When a two-atom system of uncharged Hf and Pb in free space (lowest electronic state found, relative to the separated-atom limit) is calculated with scalar-relativistic ωB97M-V (remark: not checked against measurements; lacks spin-orbit coupling, which matters here), the interaction energy (1.2 Å apart) is 142.5 eV, the interaction energy (1.3 Å apart) is 95.06 eV, the interaction energy (1.4 Å apart) is 63.58 eV, the interaction energy (1.5 Å apart) is 42.43 eV, the interaction energy (1.6 Å apart) is 28.00 eV and the interaction energy (1.8 Å apart) is 11.47 eV.
When In on Ba's site in tetragonal BaTiO3 in P4mm is calculated with r2SCAN (remark: the perfect host is probably unstable at 0 K), the distance from the In atom to its nearest neighbour, O (charge +1) is 2.18 Å, the displacement of the In atom from the lattice site (charge +1) is 0.76 Å, the distance from the In atom to its nearest neighbour, O (charge 0) is 2.29 Å and the displacement of the In atom from the lattice site (charge 0) is 0.60 Å.
We ran scalar-relativistic r2SCAN on a two-atom system of uncharged Cu and Se in free space (lowest-energy spin-unrestricted solution found) and found that its expectation value of S² (0.6 Å apart) is 0.75, its expectation value of S² (0.7 Å apart) is 0.76, its expectation value of S² (0.8 Å apart) is 0.76, its expectation value of S² (0.9 Å apart) is 0.76, its expectation value of S² (1 Å apart) is 0.76 and its expectation value of S² (1.1 Å apart) is 0.76.
We ran PBEsol on charge-compensated Ga-doped tetragonal ZrO₂ (P42/nmc) with Ga on 6.25% of cation sites and vacancies on 1.56% of O sites (0 GPa, Zr₃₀Ga₂O₆₃ quasirandom supercell, single configuration) (remark: the same calculation in r2SCAN+rVV10 missed its lab check) and found that its mean static permittivity (at fixed strain) is 43.9, its lowest principal static permittivity (at fixed strain) is 20.7, its middle principal static permittivity (at fixed strain) is 52.3 and its highest principal static permittivity (at fixed strain) is 58.9.
We ran r2SCAN+rVV10 on polar orthorhombic (Pca21) Hf0.5Zr0.5O2 with Ni on 9.38% of the cation sites and compensating vacancies on 4.69% of the O sites (stress-free, one quasi-random Zr15Hf14Ni3O61 cell) and found that its mean Born effective charge of Ni is 2.15 e, its mean Born effective charge of Hf is 5.16 e, its mean Born effective charge of Zr is 5.30 e and its mean Born effective charge of O is -2.59 e.
We ran rev-vdW-DF2 on r2SCAN+rVV10 geometries on one N2 molecule on free-standing monolayer h-BN with a triangular nine-atom hole (six B and three N) whose 9 rim atoms each carry one H (remark: r2SCAN+rVV10 missed its lab check on the few such cases measured; a lower path may be missing; partly strain, at r2SCAN+rVV10's lattice constant) and found that its energy relative to the free gas (at the transition state for passing through) is 0.066 eV and its barrier to pass through the sheet from its physisorption well is 0.203 eV.
When inward diffusion of H at the Ni-terminated δ-Ni2Si(100) surface (axes b < a < c, 1.9 H atoms/nm², from its most stable site up to 2.15 Å deep to that 2.15 to 4.3 Å deep, no tunneling) is calculated with BEEF-vdW + harmonic transition-state theory on rescaled rev-vdW-DF2 geometries and vibrations (remark: not checked against measurements), the log10 of the rate constant in s⁻¹ (200 °C) is 7.4, the log10 of the rate constant in s⁻¹ (300 °C) is 8.4 and the log10 of the rate constant in s⁻¹ (400 °C) is 9.2.
We ran r2SCAN on an O atom (bonded to 1 Ga and 2 Zn; 3.45 Å from the defect) at an O vacancy holding one H (charge +1; as H on metal; the missing O was bonded to 1 Ga and 2 Zn; nearest metals Ga at 1.7 Å, Zn at 2.0 Å, Ga at 3.0 Å, Zn at 3.1 Å and Ga at 3.7 Å) in low-density a-InGaZnO₄ (ρ = 5.53 g/cm³) (remark: such values missed their lab check; a learned potential made the glass) and found that its quadrupole coupling C_Q of ¹⁷O is -5.52 MHz and its field-gradient asymmetry η is 0.83.
When a Zn atom (bonded to 4 O; 3.85 Å from the defect) at an O vacancy (charge +2; the missing O was bonded to 1 In, 1 Ga and 1 Zn; nearest metals Zn at 2.4 Å, In at 2.5 Å, Ga at 2.8 Å, Zn at 3.1 Å and Zn at 3.3 Å) in amorphous InGaZnO_x (In/Ga/Zn molar ratio 1/3/2) is calculated with r2SCAN (remark: not checked against measurements; a learned potential made the glass; without the cell's charged background, about 0.2 eV higher per unit of positive charge; with the core hole its sign may differ), the initial-state Zn 1s binding-energy shift (relative to its element's mean in the defect-free film) is 0.30 eV and the initial-state Zn 1s binding-energy shift (relative to the same atom without the defect) is 0.07 eV.
We ran LAK on Cl_O in the TaN(001)/a-HfO₂/TaN(001) stack with 4.8 excess O per nm² (interface 1, 2.0 Å from the electrode's outermost plane, site bonded to 2 Hf and 1 Ta, 8.0×10¹³ /cm²) (remark: one site in one model) and found that its number of Bader electrons that the electrode gains from the defect is 0.42 and its Bader charge of the Cl atom is -0.75 e.
We ran r2SCAN on interstitial Al in Al3Ni in Pnma (remark: not checked against measurements; its lowest form is Al on Ni's site plus Ni interstitial) and found that its migration volume (along b) is 0.2 Å³, its Vineyard attempt frequency (along b) is 8.6 THz and its magnitude of the saddle's imaginary frequency (along b) is 1.6 THz.
When substitutional F on the C site in 4H-silicon carbide in P6₃mc (C k-site, spin moment 1 μB at q = 0, 0 μB at q = -1, not the ground-state structure at q = -1 but a metastable one) is calculated with r2SCAN (remark: one charge would lose its carrier to a band; this method missed its lab check), the transition level above valence band (0/-1) is 2.70 eV and the transition level below conduction band (0/-1) is -0.09 eV.
We ran rev-vdW-DF2//r2SCAN+rVV10 on the etch step *WF + *F → WF2(g) (the W is an adatom, and takes F from the terrace) on (110) surface of tungsten carrying 3.5 F per nm² on the terrace (1.13 nm² slab cell) (remark: not checked against measurements; its electronic state is in doubt) and found that its reaction energy (to the separated products) is 6.07 eV, its desorption energy of the gaseous product is 6.28 eV and its desorption energy of the gaseous product (from its lowest adsorbed form found) is 6.39 eV.
When a surface Si atom (bonded to 3 Co and 3 Si, and to Ta of the adsorbate; level with the adsorbate-free surface's top heavy atom) beside intact adsorbed TaCl5 on pristine CoSi₂(111) terminated by a complete Si–Co–Si triple layer (adsorbed at an areal density of 0.91/nm²) is calculated with r2SCAN+rVV10 (remark: at best metastable, as a reacted form is lower), the shortest bond length Si-Co is 2.23 Å, the longest bond length Si-Co is 2.24 Å, the shortest bond length Si-Si is 2.58 Å, the longest bond length Si-Si is 2.60 Å and the bond length Si-Ta (to the adsorbate) is 3.17 Å.
When the gas-phase ion-pair formation e⁻ + AlF3(PMe3) → AlF3⁻ + PMe3⁺ + e⁻ is calculated with B2GP-PLYP-D3(BJ)//ωB97X-D3(BJ) (remark: not checked against measurements), the thermochemical threshold energy at 0 K is 8.33 eV.
When the reaction Si-O + H2O → Si-OH + H-O of one molecule with one Si-O bond in La₂Si₂O₇ with an amorphous structure (at a 1.6 Å scissile bond chosen as representative, where the attacked silicon has 4 O ligands and the leaving oxygen binds 1 Si and 2 La at 124° and 134° to the bond) is calculated with r2SCAN+rVV10 (remark: barely checked against measurements; a learned potential made the glass; other bonds change too; probably about 0.2 eV too low, to judge by coupled cluster on molecules; the search is unsure in glasses with a metal; the highest of 3 saddles; a higher saddle may lie on the way), the transition-state energy (relative to the free gas and the empty glass) is 0.92 eV.